DFT results

We ran r2SCAN on Al2In3N4Sb (space group R3m) and found that its lowest optical phonon at the zone centre (negative if imaginary) is 23.36 cm⁻¹.

When Ag2AuIn (space group F-43m) is calculated with PET-MAD-S 1.6 (machine-learned potential), the lowest optical phonon at the zone centre (negative if imaginary) is 79.65 cm⁻¹.

When CoNbTi4 (space group P4/mmm) is calculated with PBEsol, the lowest optical phonon at the zone centre (negative if imaginary) is 83.81 cm⁻¹.

We ran r2SCAN on LiPd7 (space group Fm-3m) and found that its lowest optical phonon at the zone centre (negative if imaginary) is 93.05 cm⁻¹.

We ran HISS on aluminum diboride (space group P6/mmm) (uniaxial [0001] strain of +1%, laterally clamped) and found that its lowest optical phonon at the zone centre (negative if imaginary) is 304.3 cm⁻¹.

We ran PBEsol on As2Ba2MnO2Zn2 (space group I4/mmm) (-1% (001) biaxial strain) and found that its lowest optical phonon at the zone centre (negative if imaginary) is 64.75 cm⁻¹.

When AuScTe2 (space group R3m) is calculated with PBEsol, the lowest optical phonon at the zone centre (negative if imaginary) is 48.96 cm⁻¹.

When Ga6HfTi (space group P4/mmm) is calculated with PBEsol, the lowest optical phonon at the zone centre (negative if imaginary) is 76.95 cm⁻¹, the resistivity from phonons at 300 K (in the basal plane) is 18.05 μΩ cm, the resistivity from phonons at 300 K (along c) is 17.93 μΩ cm, the electron-phonon coupling constant λ is 0.755 and the electrons' mean free path at 300 K is 5.168 nm.

We ran SevenNet-l3i5 (machine-learned potential) on Ti2Ru3Al (space group P4/mmm) and found that its lowest optical phonon at the zone centre (negative if imaginary) is 101.6 cm⁻¹.

We ran HSE06 on AlNaS2 (space group C2/c) and found that its lowest optical phonon at the zone centre (negative if imaginary) is 73.57 cm⁻¹.

We ran HSE06 on MoPt (space group P4/mmm) and found that its lowest optical phonon at the zone centre (negative if imaginary) is 132.1 cm⁻¹.

We ran PBEsol on Y2ZrN3 (space group P-3m1) (at 8 GPa) and found that its lowest optical phonon at the zone centre (negative if imaginary) is 145.8 cm⁻¹.